Computed values

We ran r2SCAN meta-GGA on V$_7$Cr$_6$ (R$\bar{3}$m, No. 166) (+3% biaxial strain in the (0001) plane) and found that its E$_{strained}$ − E$_{unstrained}$ is 20.55 meV per atom and its average in-plane stress (tensile positive) is 8.893 GPa.
We ran r2SCAN meta-GGA on Rb4Al5In (Imm2) (+2% biaxial strain in the (001) plane, other dimensions held) and found that its E$_{strained}$ − E$_{unstrained}$ is 4.503 meV per atom and its average in-plane stress (tensile positive) is 1.041 GPa.
When CaCuFeGe2 (I-4m2) (-2.4% biaxial strain in the (001) plane) is calculated with r2SCAN meta-GGA (remark: not the ground state; doubtful), the E$_{strained}$ − E$_{unstrained}$ is 7.322 meV per atom and the average in-plane stress (tensile positive) is -2.782 GPa.
We ran EAM (force field) on WPd$_8$ (I4/mmm, No. 139) (+1.2% shear strain between [100] and [001]) and found that its E$_{strained}$ − E$_{unstrained}$ is 0.410 meV per atom and its τ is 0.726 GPa.
We ran PET-MAD-S 1.6 (machine-learned potential) on zircon-type LuVO4 (I41/amd) (+3% biaxial strain in the (001) plane) and found that its E$_{strained}$ − E$_{unstrained}$ is 16.99 meV per atom and its average in-plane stress (tensile positive) is 6.593 GPa.
We ran r2SCAN+SOC on cesium uranyl chloride (Cs$_2$UO$_2$Cl$_4$) (C2/m, No. 12) (+4.5% biaxial strain in the (010) plane) and found that its E$_{strained}$ − E$_{unstrained}$ is 9.048 meV per atom and its average in-plane stress (tensile positive) is 1.004 GPa.
We ran MACE-MPA-0+D3(BJ) (machine-learned potential) on Ba$_2$OTe (P4/nmm, No. 129) (-1% biaxial strain in the (001) plane) and found that its E$_{strained}$ − E$_{unstrained}$ is 2.068 meV per atom and its average in-plane stress (tensile positive) is -1.061 GPa.
When OsRuRh$_8$ (P2/m, No. 10) (-1% biaxial strain in the (100) plane) is calculated with DFT (PBEsol), the E$_{strained}$ − E$_{unstrained}$ is 5.773 meV per atom and the average in-plane stress (tensile positive) is -7.129 GPa.